Computed values

4H-carborundum in P63mc, Mg–O defect pair (Mg_Si–O_i), 4H polytype, charge -1, spin 1/2, on the quasi-cubic site of Si, about Cs symmetry, nucleus: C with 4 Si at 1.86 to 1.90 Å, 2.83 Å from the atom with the most spin, mean of 2 alike by r²SCAN on HSE06 geometries (remark: in a test radical the isotropic part was over 25% off the all-electron value) -> carbon-13 contact hyperfine coupling 22.9 MHz, ¹³C anisotropic hyperfine parameter b (A∥ = a + 2b) 4.18 MHz
cubic diamond (carbon), Al–Be defect pair (Al_C–Be_C), charge +1, spin 1, about C3v symmetry, nucleus: C with 3 C at 1.51 to 1.58 Å, 1 Be at 1.66 Å and 1 Al at 2.14 Å, 3.02 Å from the atom with the most spin, mean of 3 alike by PBEsol on HSE06 geometries -> carbon-13 contact hyperfine coupling 3.30 MHz, ¹³C anisotropic hyperfine parameter b (A∥ = a + 2b) 2.47 MHz, integrated spin magnetization in the atom's Voronoi volume 0.039 electrons